Calculated properties

vdW-DF-cx run on Ba2PN3 (Cmcm), (110) surface, 16.4 Å film (remark: doubtful: it includes the strain energy of another functional's geometry) finished: surface energy = 0.98 J/m²